First-principles data

r2SCAN run on Ag3 In3 Ni4 [P-3m1], neutral carbon interstitial, 30-atom cell finished: mean density of states in a window of roughly ±0.4 eV centred on EF = 0.517 states/eV per atom
r2SCAN run on Nb1 O4 Ru1 [I41md] finished: mean density of states in a window of roughly ±0.4 eV centred on EF = 0.232 states/eV per atom, spin polarization near EF = -37.61 %, maximum local spin moment = 0.661 Bohr magnetons
PBEsol run on CaMo6Se8 [R-3], P substituting for Se (next to 1 Ca and 3 Mo), 1 in 16 finished: mean density of states in a window of roughly ±0.4 eV centred on EF = 0.464 states/eV per atom
HSE06 run on Ta8Cr [I4/mmm], neutral Ta vacancy (8-fold site), 27-atom cell finished: mean density of states in a window of roughly ±0.4 eV centred on EF = 0.979 states/eV per atom
mBEEF run on Ge2 Hf2 P1 Ti1 Zr3 [Amm2] finished: mean density of states in a window of roughly ±0.4 eV centred on EF = 0.411 states/eV per atom, energy relative to the composition-weighted average of Zr3Ti3Ge2P and Zr3Hf3Ge2P in their P-62m forms = 5.529 meV/atom
MS-B86bl run on Co3 Ti4 [P63/m] finished: mean density of states in a window of roughly ±0.4 eV centred on EF = 0.638 states/eV per atom
OFR2 run on C1 Pb2 Sn1 [Pmn21] finished: mean density of states in a window of roughly ±0.4 eV centred on EF = 0.425 states/eV per atom
PBEsol run on Y4AsP2 [P21/m], Zr substituting for Y (next to 4 P), 1 in 16 finished: mean density of states in a window of roughly ±0.4 eV centred on EF = 0.580 states/eV per atom
r2SCAN+SOC run on Al5 Pt11 [P2/m], substitutional zinc on the platinum site (site 1 of 7), 1 in 22 finished: mean density of states in a window of roughly ±0.4 eV centred on EF = 0.243 states/eV per atom
M11-L run on Be2 Ru1 [P63/mmc], neutral ruthenium-on-beryllium antisite defect (site 1 of 2), 36-atom cell finished: mean density of states in a window of roughly ±0.4 eV centred on EF = 0.663 states/eV per atom
rev-vdW-DF2 run on Mg2RuPt9 [P4/mmm] finished: mean density of states in a window of roughly ±0.4 eV centred on EF = 0.969 states/eV per atom
r2SCAN run on MgYCu2 [Fm-3m] finished: mean density of states in a window of roughly ±0.4 eV centred on EF = 0.625 states/eV per atom
HSE06 run on P4 S3 Sc8 Se1 [Fmm2] finished: mean density of states in a window of roughly ±0.4 eV centred on EF = 0.289 states/eV per atom, energy relative to the composition-weighted average of Sc2PSe and Sc2PS in their Pmmn forms = 3.366 meV/atom
r2SCAN run on Ca1 Pd6 Y1 [P-6m2], neutral yttrium vacancy, 48-atom cell finished: mean density of states in a window of roughly ±0.4 eV centred on EF = 0.764 states/eV per atom
HSE06 run on Co2 Cu1 Nb3 [P4/mmm] finished: mean density of states in a window of roughly ±0.4 eV centred on EF = 0.721 states/eV per atom
r2SCAN run on N7 V3 Zr4 [R3m], substitutional scandium on the zirconium site (site 2 of 4), 25% Sc finished: mean density of states in a window of roughly ±0.4 eV centred on EF = 0.491 states/eV per atom